Calculated properties

| compound | case | theory | remark | desorption energy of the etch product [eV] |
|---|---|---|---|---|
| α-Al2O3(0001) slab with a fluorinated surface holding 10.2 F per nm² | reaction Al(py)2* + 3 F* → Al vacancy + AlF3(py)2(g) (py = pyridine) at a top Al atom (originally bonded to 3 F and 3 O), in a rebuilt form of the surface, 1.37 nm² cell | r²SCAN+rVV10 | not checked against measurements; a state may be metastable; the starting site has a lower form; the surface has many rebuilt forms, and lower ones may exist | 5.14 |
| (-111) surface of β-ZrF4 | reaction Zr* + 4 F* → Zr vacancy + ZrF4(g) at a top Zr atom (originally bonded to 6 F), 1.80 nm² cell | HSE06-D3(BJ)//r²SCAN+rVV10 | not checked against measurements | 2.41 |
| fluorinated w-ZnO(10-10) (11.9 F/nm²) | reaction Zn(OH)2* → Zn vacancy + Zn(OH)2(g) at a top Zn atom (originally bonded to 4 F and 1 O), 1.34 nm² cell | ωB97M-V//r²SCAN+rVV10 | not checked against measurements; the surface is metastable, as it has a lower form | 3.25 |
| (111)-oriented bixbyite In2O3 with a clean surface | reaction In(OCH3)3* + 3 H* (on O) → In vacancy holding 3 H + In(OCH3)3(g) at a top In atom (originally bonded to 5 O), 1.78 nm² cell | RPBE//r²SCAN+rVV10 | not checked against measurements; a state may be metastable | 1.91 |
| glassy AlF3 | reaction AlCl3* → Al vacancy + AlCl3(g) at a top Al atom (originally bonded to 5 F), 1.39 nm² cell | HSE06-D3(BJ)//r²SCAN+rVV10 | not checked against measurements; a state may be metastable; one site of one small amorphous model | 3.09 |
| fluorinated β-phase Ga2O3(010) with 11.6 F per square nanometre | reaction Ga(NMe3)* + 3 F* → Ga vacancy + GaF3(NMe3)(g) at a top Ga atom (originally bonded to 3 F and 2 O), 1.37 nm² cell | ωB97M-V//r²SCAN+rVV10 | not checked against measurements; the surface is metastable, as it has a lower form | 4.83 |
| fluorine-terminated m-ZrO2(-111) with a F surface density of 18.0 nm⁻² | reaction ZrI2* + 2 F* → Zr vacancy + ZrF2I2(g) at a top Zr atom (originally bonded to already come out onto the surface, 6.4 Å from its site, and has 6 F), in a rebuilt form of the surface, 1.33 nm² cell | ωB97M-V//r²SCAN+rVV10 | not checked against measurements; a state may be metastable; the surface has many rebuilt forms, and lower ones may exist; the surface is metastable, as it has a lower form | 2.48 |
| (10-14) surface of CoCl2 with one extra CoCl2 unit | reaction Co(py)2* + 2 Cl* → CoCl2(py)2(g) (py = pyridine) at the added Co atom (originally bonded to 4 Cl), 1.49 nm² cell | RPBE//r²SCAN+rVV10 | not checked against measurements; its electronic state is in doubt | -0.15 |